Calculated properties

Task: estimate the HSE06+D3(BJ)//r2SCAN+rVV10 result for a 2-atom Co cluster on CH3-terminated Si(111), with one CH3 per top-layer Si atom (putative global minimum, unreacted with the surface) (remark: the same calculation in r2SCAN+rVV10 missed its lab check; may include a change of the surface itself; an atom lies within the surface; the lowest form lies wholly beneath the top layer; includes the cost of raising sunken adatoms to the surface; a much lower form may have been missed; the flat form isn't level).
Answer: binding energy per atom relative to isolated adatoms (positive = bound) 0.03 eV and reaction energy for cluster(N) → cluster(N−1) + isolated adatom, all adsorbed 0.06 eV

Q: What does r2SCAN+rVV10 give for a 5-atom Pt cluster on bare NiAl(110) (lowest form found, unreacted with the surface) (remark: this method missed its lab check; a larger cell may hold a lower, longer shape; rests on an intact structure that is metastable against reacting with the surface)?
A: The binding energy per atom relative to isolated adatoms (positive = bound) is 0.22 eV, the reaction energy for cluster(N) → cluster(N−1) + isolated adatom, all adsorbed is 0.38 eV, the energy per atom above the bulk-metal reference is 0.20 eV, the Eb/n relative to isolated gas-phase atoms (positive = bound) is 5.91 eV and the energy cost of dividing into two surface-bound clusters with 3 and 2 atoms is 0.43 eV.

Q: What does r2SCAN+rVV10 give for a 6-atom Sn cluster on bare β-Si3N4(0001) (lowest form found, unreacted with the surface) (remark: this method missed its lab check; the surface is metastable, as it has a lower form)?
A: The binding energy per atom relative to isolated adatoms (positive = bound) is 0.49 eV, the reaction energy for cluster(N) → cluster(N−1) + isolated adatom, all adsorbed is 0.82 eV, the Eb/n relative to isolated gas-phase atoms (positive = bound) is 4.49 eV, the energy cost of dividing into two surface-bound clusters with 4 and 2 atoms is 0.85 eV and the energy cost of dividing into two surface-bound clusters with 3 and 3 atoms is 0.48 eV.

Q: What does RPBE give for 3-atom Mn nanocluster on adsorbate-free beta-Mo2N(001) (putative global minimum, unreacted with the surface) (remark: the same calculation in r2SCAN+rVV10 missed its lab check; rests on an intact structure that is metastable against reacting with the surface)?
A: The binding energy per atom relative to isolated adatoms (positive = bound) is 0.24 eV, the reaction energy for cluster(N) → cluster(N−1) + isolated adatom, all adsorbed is 0.55 eV and the Eb/n relative to isolated gas-phase atoms (positive = bound) is 2.51 eV.

Q: What does RPBE give for Nb6/Ir(111) (putative global minimum, unreacted with the surface) (remark: the same calculation in r2SCAN+rVV10 missed its lab check)?
A: The binding energy per atom relative to isolated adatoms (positive = bound) is -0.32 eV, the reaction energy for cluster(N) → cluster(N−1) + isolated adatom, all adsorbed is -0.30 eV, the energy per atom above the bulk-metal reference is 0.13 eV, the Eb/n relative to isolated gas-phase atoms (positive = bound) is 6.25 eV, the energy cost of dividing into two surface-bound clusters with 4 and 2 atoms is -0.05 eV and the energy cost of dividing into two surface-bound clusters with 3 and 3 atoms is 0.02 eV.

Q: What does HSE06+D3(BJ)//r2SCAN+rVV10 give for Pd2 adsorbed on single-layer 1T-PtSe2 (putative global minimum, unreacted with the surface) (remark: the same calculation in r2SCAN+rVV10 missed its lab check; rests on an intact structure that is metastable against reacting with the surface)?
A: The binding energy per atom relative to isolated adatoms (positive = bound) is 0.08 eV, the reaction energy for cluster(N) → cluster(N−1) + isolated adatom, all adsorbed is 0.17 eV and the Eb/n relative to isolated gas-phase atoms (positive = bound) is 2.40 eV.

Q: What does DFT (PBEsol) give for a 4-atom Co nanocluster on the clean surface of hexagonal La2O3, (0001) orientation (putative global minimum, unreacted with the surface) (remark: the same calculation in r2SCAN+rVV10 missed its lab check)?
A: The binding energy per atom relative to isolated adatoms (positive = bound) is 2.09 eV, the reaction energy for cluster(N) → cluster(N−1) + isolated adatom, all adsorbed is 2.67 eV, the energy per atom above the bulk-metal reference is 2.00 eV, the Eb/n relative to isolated gas-phase atoms (positive = bound) is 3.82 eV and the energy cost of dividing into two surface-bound clusters with 2 and 2 atoms is 3.04 eV.

Task: estimate the rev-vdW-DF2 result for a cluster of 3 Sb atoms on α-cristobalite SiO2(101) terminated by 2.4 OSi(CH3)3 and 2.4 OH groups per square nanometer (putative global minimum, unreacted with the surface) (remark: the same calculation in r2SCAN+rVV10 missed its lab check; an atom lies within the surface; may include a change of the surface itself; includes the cost of raising sunken adatoms to the surface).
Answer: binding energy per atom relative to isolated adatoms (positive = bound) 1.79 eV and reaction energy for cluster(N) → cluster(N−1) + isolated adatom, all adsorbed 2.25 eV

Q: What does HSE06+D3(BJ)//r2SCAN+rVV10 give for an adsorbed Ag 6-mer on clean rutile-type TiO2(110) (putative global minimum, unreacted with the surface) (remark: the same calculation in r2SCAN+rVV10 missed its lab check; the program warned about an electronic state; depends on the slab's thickness)?
A: The binding energy per atom relative to isolated adatoms (positive = bound) is 1.18 eV, the Eb/n relative to isolated gas-phase atoms (positive = bound) is 1.88 eV and the energy cost of dividing into two surface-bound clusters with 4 and 2 atoms is 0.98 eV.

Q: What does RPBE give for a 2-atom Ru cluster on TiN(111), with a full layer of NH in the places of the next N (lowest form found, unreacted with the surface) (remark: the same calculation in r2SCAN+rVV10 missed its lab check; the intact adatom is only metastable; rests on an intact structure that is metastable against reacting with the surface; an idealized termination)?
A: The binding energy per atom relative to isolated adatoms (positive = bound) is -0.03 eV and the reaction energy for cluster(N) → cluster(N−1) + isolated adatom, all adsorbed is -0.06 eV.